Computed values

crystal	space group	system	functional	calculated widest gap near the Fermi level [eV]	calculated gap between filled and empty levels [eV]
CuBeCsS2	Cmme	Be-site Mg (Mg(Be)), 1/8 substitution	HSE06 hybrid DFT	2.909	2.909